Calculated properties

| compound | system | functional | remark | result |
|---|---|---|---|---|
| clean (1$\bar{1}$02)-oriented α-Al$_2$O$_3$ surface | - | HSE06 ΔSCF on r2SCAN+rVV10 geometries | its calibration, in a metal, may not carry over | Al 2p3/2 binding energy (interior line, about 4 Å deep, referenced to the vacuum level, calibrated to one measured line) 79.05 eV |
| bare, unpassivated (110) NiAl | surface Al atom (bonded to 6 Ni and 2 Al, and to F and C of the adsorbate; 0.5 Å above the adsorbate-free surface's top heavy atom) beside reacted CF (split into C (on Al and Ni) and F (on Al)), coverage 1.08 per nm² | r2SCAN ΔSCF on r2SCAN+rVV10 geometries | its lab check passed, but had no case like this; its calibration, in a metal, may not carry over; other products may be lower | E$_B$(Al 2p3/2) (E$_F$ = 0, calibrated to one experimental line) 72.84 eV |
| β-Si3N4(0001) with 6.0 NH2 and 6.0 NH per nm² | Al atom (in AlCl2; bonded to 2 Cl, and to 3 N of the surface) of the adsorbed product of the step N-H* + AlCl3 → N-AlCl2* + HCl, coverage 0.67 per nm² | HSE06 ΔSCF on r2SCAN+rVV10 geometries | its lab check passed, but had no case like this; its calibration, in a metal, may not carry over; the product may have lower forms | BE(Al 2p3/2) relative to E$_{vac}$ of the surface prior to adsorption (single-line experimental calibration) 78.35 eV |
| bare Al(111) surface | surface Al atom (bonded to 6 Al, and to C of the adsorbate; 0.6 Å above the adsorbate-free surface's top heavy atom) beside reacted InMe3 (split into C2H6In (on Al) and CH3 (on Al)), coverage 0.91 per nm² | PBEsol ΔSCF on r2SCAN+rVV10 geometries | its lab check passed, but had no case like this; other products may be lower | E$_B$(Al 2p3/2) (E$_F$ = 0, calibrated to one experimental line) 72.61 eV; XPS chemical shift of Al 2p3/2 from the substrate component -0.03 eV |
| chlorine-passivated Si(100)-2×1 surface with a single Cl on every dimer atom | Al atom (in C4H10Al; bonded to 2 C, and to Cl of the surface) of reacted AlEt3 (split into C4H10AlCl (with Cl from the slab, with no bond to the surface) and C2H5 (on Si)), coverage 0.85 per nm² | HSE06 ΔSCF on r2SCAN+rVV10 geometries | its lab check passed, but had no case like this; its calibration, in a metal, may not carry over; other products may be lower | BE(Al 2p3/2) relative to E$_{vac}$ of the surface prior to adsorption (single-line experimental calibration) 78.79 eV |
| bare, unpassivated (10$\bar{1}$0) AlN | surface Al atom (bonded to 3 N, and to Cl of the adsorbate; 0.1 Å above the adsorbate-free surface's top heavy atom) beside reacted BCl3 (split into BCl2 (on Al and N) and Cl (on Al)), coverage 1.08 per nm² | PBEsol ΔSCF on r2SCAN+rVV10 geometries | its lab check passed, but had no case like this; its calibration, in a metal, may not carry over; other products may be lower | BE(Al 2p3/2) relative to E$_{vac}$ of the surface prior to adsorption (single-line experimental calibration) 77.63 eV |
| bare, unpassivated (110) RuAl | surface Al atom (bonded to 6 Ru and 3 Al, and to Sn of the adsorbate; 0.1 Å below the adsorbate-free surface's top heavy atom; one of 2 alike) beside intact adsorbed Sn(NMe2)4, coverage 1.00 per nm² | RPBE ΔSCF on r2SCAN+rVV10 geometries | its lab check passed, but had no case like this; partly dissociated, with a bond stretched by over 18%; its calibration, in a metal, may not carry over; at best metastable, as a reacted form is lower | E$_B$(Al 2p3/2) (E$_F$ = 0, calibrated to one experimental line) 71.83 eV |
| hydroxylated α-cristobalite SiO$_2$(101) (single silanols, 4.9 OH/nm²) | Al atom (bonded to O and 2 C, and to O of the surface) of intact adsorbed AlMe2(OiPr), coverage 0.61 per nm² | HSE06 ΔSCF on r2SCAN+rVV10 geometries | its lab check passed, but had no case like this; its calibration, in a metal, may not carry over | BE(Al 2p3/2) relative to E$_{vac}$ of the surface prior to adsorption (single-line experimental calibration) 78.84 eV |
| bare Ru(0001) surface | Al atom (bonded to 3 N, and to 3 Ru of the surface) of intact adsorbed Al(NMe2)3, coverage 0.99 per nm² | r2SCAN ΔSCF on r2SCAN+rVV10 geometries | its lab check passed, but had no case like this; its calibration, in a metal, may not carry over | E$_B$(Al 2p3/2) (E$_F$ = 0, calibrated to one experimental line) 73.37 eV |